DFT results

According to r2SCAN+SOC, PBr3 (Pnma) has a valence-band spin splitting Δ_v of 0.00 meV, a spin-splitting parameter α of the valence band of 0.00 eV Å, a spin-splitting energy ΔE (CB) of 0.00 meV and a conduction-band spin-splitting constant α of 0.00 eV Å. According to r2SCAN+SOC, tetragonal ZnGa2S4 (zinc gallium sulfide) (P-42m) has a valence-band spin splitting Δ_v of 0.00 meV and a spin-splitting energy ΔE (CB) of 0.00 meV.